* FePd(102) in P4/nmm, tetragonal: r²SCAN surface energy γ 1.8 J/m²
* Cu11Ge3NiSb(100) in P21/m, monoclinic, no spin: r²SCAN surface energy γ 1.0 J/m²
* CaCu4O5(001) in Pmmn, orthorhombic: r2SCAN+U+rVV10 surface energy γ 1.1 J/m²
* AsCuSSi(01-18) in R3m, rhombohedral: r²SCAN (remark: may be polar) surface energy γ 0.7 J/m²
* CN2Zn(116) in I-42d, tetragonal: r²SCAN (remark: may be polar) surface energy γ 1.5 J/m²
* Ca3Fe2O12Te2(110) in I41/acd, tetragonal: r²SCAN (remark: may be polar) surface energy γ 1.2 J/m²
* F8S(1-11) in P-1, triclinic: r2SCAN+rVV10 surface energy γ 0.1 J/m²
* AgBiI4(100) in P2/c, monoclinic: r2SCAN+D4 surface energy γ 0.1 J/m²
* Al2MgNb(100) in P4/mmm, tetragonal: PBEsol surface energy γ 1.4 J/m²
* Cs8I6Pd(312) in I4/mmm, tetragonal: r2SCAN+rVV10 surface energy γ 0.2 J/m²
* ordered K0.5Li0.5NbO2(0001) in P63/mmc, hexagonal: r²SCAN surface energy γ 0.5 J/m²
* H2O2Zn2(010) in Cmc21, orthorhombic: r²SCAN surface energy γ 0.2 J/m²